Within DFT-r2SCAN, YbCuGe (P63/mmc) is found to have an Yb 5d electron count per atom (filled states) of 2.0, a normalized first moment of the occupied Yb 5d projected density of states about EF of -3.40 eV, an Yb 4f electron count per atom (filled states) of 13.6, a normalized first moment of the occupied Yb 4f projected density of states about EF of -0.73 eV, a Cu 3d electron count per atom (filled states) of 9.7 and a normalized first moment of the occupied Cu 3d projected density of states about EF of -3.15 eV.

Within DFT-r2SCAN, La2B5 (C2/c) is found to have a La 5d electron count per atom (filled states) of 2.0, a normalized first moment of the occupied La 5d projected density of states about EF of -2.92 eV, a La 4f electron count per atom (filled states) of 0.2, a normalized first moment of the occupied La 4f projected density of states about EF of -2.38 eV, a B 2p electron count per atom (filled states) of 2.3 and a normalized first moment of the occupied B 2p projected density of states about EF of -4.41 eV.